Computed values

When LiSrNb2O6F [I-4m2] is calculated with r²SCAN, the average Bader volume per Li atom is 3.7 Å³, the average Bader volume per Sr atom is 15.3 Å³, the average Bader volume per Nb atom is 9.6 Å³, the average Bader volume per O atom is 16.4 Å³ and the average Bader volume per F atom is 11.4 Å³.
We ran r²SCAN+rVV10 on Cs2PoI4 [I4/mmm] and found that its average Bader volume per Cs atom is 39.8 Å³, its average Bader volume per Po atom is 42.0 Å³ and its average Bader volume per I atom is 53.2 Å³.
When Ba2AgZn2 [Amm2] is calculated with r²SCAN, the average Bader volume per Ba atom is 30.4 Å³, the average Bader volume per Ag atom is 30.7 Å³ and the average Bader volume per Zn atom is 31.9 Å³.
We ran r²SCAN+U on Co3Fe4(PO4)6 [P-1] and found that its average Bader volume per Co atom is 10.2 Å³, its average Bader volume per Fe atom is 7.7 Å³, its average Bader volume per P atom is 2.7 Å³ and its average Bader volume per O atom is 13.7 Å³.
When KBaPuBr6 [P4_2nm] is calculated with r²SCAN+U, the average Bader volume per K atom is 22.4 Å³, the average Bader volume per Ba atom is 29.4 Å³, the average Bader volume per Pu atom is 21.8 Å³ and the average Bader volume per Br atom is 45.7 Å³.
When dolomite-type BaTi(BO3)2 is calculated with r²SCAN, the average Bader volume per Ba atom is 23.7 Å³, the average Bader volume per Ti atom is 6.7 Å³, the average Bader volume per B atom is 1.6 Å³ and the average Bader volume per O atom is 14.5 Å³.
We ran r²SCAN on CaIrVO6 [C2/c] and found that its average Bader volume per Ca atom is 12.2 Å³, its average Bader volume per Ir atom is 11.3 Å³, its average Bader volume per V atom is 6.3 Å³ and its average Bader volume per O atom is 13.5 Å³.
We ran r²SCAN on Sc2Ru2Ga [Immm] and found that its average Bader volume per Sc atom is 11.2 Å³, its average Bader volume per Ru atom is 23.9 Å³ and its average Bader volume per Ga atom is 17.3 Å³.
We ran r²SCAN on LaCoN [P4_2/mmc] and found that its average Bader volume per La atom is 20.4 Å³, its average Bader volume per Co atom is 17.3 Å³ and its average Bader volume per N atom is 12.2 Å³.
We ran r²SCAN on La3MnN5 [I4/mcm] and found that its average Bader volume per La atom is 18.4 Å³, its average Bader volume per Mn atom is 7.6 Å³ and its average Bader volume per N atom is 13.9 Å³.
When Mn5Pd6Zn [Immm] is calculated with r²SCAN, the average Bader volume per Mn atom is 11.4 Å³, the average Bader volume per Pd atom is 17.7 Å³ and the average Bader volume per Zn atom is 11.9 Å³.
We ran r²SCAN on BaPdF6 [R-3m] and found that its average Bader volume per Ba atom is 22.9 Å³, its average Bader volume per Pd atom is 10.4 Å³ and its average Bader volume per F atom is 13.8 Å³.